compound  symmetry  system  method  result
ZrZn11  Pm-3m, No. 221  -  r2SCAN meta-GGA  magnetic moment 0.00 μ_B/atom
Mn2GaC  R-3m, No. 166  double counting: fixed, bands: r2scan, kelvin: 600  r2SCAN+DMFT at 600 K with a fixed double counting  magnetic-ion contribution to the states at the poorer edge of the DMFT gap (0 if there is no gap or a wide band sets it) 0.00 %
Ru3Pd  Pm-3m, No. 221  -  r2SCAN meta-GGA  magnetic moment 0.00 μ_B/atom
MnRu2Se5  Cmc21, No. 36  -  r2SCAN+rVV10  largest local moment 4.25 μB; magnetization 0.00 T; abs(P(EF)) 0.00 %; energy by which FM order is favored over the best competing order -196 meV per magnetic atom
CuAuGa2Al2 (001) surface  P4mm, No. 99  -  r2SCAN meta-GGA  surface energy per unit area 1.28 J/m²
Y4ZrSi  Cm, No. 8  -  r2SCAN meta-GGA  V/N 28.8 Å3/atom
V2RuAg  I-4m2  -  r2SCAN meta-GGA  formation energy from the elements 0.25 eV per atom
ZrWB4  Cmmm  -  r2SCAN meta-GGA  calculated band gap Eg 0.00 eV
CaGe2Br6  P-31m  -  HSE06 hybrid DFT  calculated band gap Eg 3.44 eV
LiCa4B3N6  Im-3m, No. 229  -  r2SCAN meta-GGA  B0 92 GPa
MnFe2Pd  P4/mmm, No. 123  -  r2SCAN meta-GGA  largest local moment 4.18 μB; magnetization 1.63 T; abs(P(EF)) 50 %; energy by which FM order is favored over the best competing order -26 meV per magnetic atom
Ni2SeS  Pbcm  -  r2SCAN+rVV10  formation energy from the elements -0.42 eV per atom
ScAl(BO3)2  R-3  -  r2SCAN meta-GGA  shear modulus μ 112 GPa; Young's modulus of elasticity 284 GPa
Mg3VN2Se2  Pc, No. 7  -  r2SCAN+rVV10  formation energy from the elements -1.29 eV per atom
Cr7Ge  P-4m2  -  DFT (PBEsol)  shear modulus μ 119.9 GPa; Young's modulus of elasticity 305 GPa
Nb5Si2  P-1, No. 2  -  r2SCAN meta-GGA  ρ 7.21 g/cm3; formation energy with respect to competing phases 208 meV atom⁻¹; E_coh 6.28 eV per atom; density of states at the Fermi level 0.72 per eV per atom
RuCu  C2/m, No. 12  -  r2SCAN meta-GGA  calculated band gap Eg 0.00 eV
Hf2Ta4Co6Si  R-3m, No. 166  double counting: fixed, bands: r2scan, kelvin: 600  r2SCAN+DMFT at 600 K with a fixed double counting, paramagnetic  paramagnetic DMFT band gap 0.0 eV; m*/m_band (DMFT) 1.20; DMFT Sommerfeld coefficient Cel/T per formula unit 18.4 mJ/(mol K²); largest long-lived local moment of the paramagnet along a single axis from dynamical mean-field theory 0.10 μB; largest equal-time local moment along one axis in DMFT 1.41 μB
ScCuGe  F-43m, No. 216  -  HSE06 hybrid DFT  calculated band gap Eg 0.00 eV
Y2Co3  Cmce, No. 64  -  r2SCAN meta-GGA  magnetic moment 0.00 μ_B/atom
VWO5  P4/n, No. 85  -  r2SCAN+U+rVV10  magnetic moment 0.00 μ_B/atom
Sn2Sb2Se5  P-3m1  -  optB86b-vdW  ρ 5.96 g/cm3; formation energy with respect to competing phases 2 meV atom⁻¹; density of states at the Fermi level 0.00 per eV per atom
GdIn3O6  Pca21  -  r2SCAN meta-GGA  formation energy from the elements -2.28 eV per atom
Ca2PbSnTeSe3  Pmmm, No. 47  -  r2SCAN+rVV10  B0 51 GPa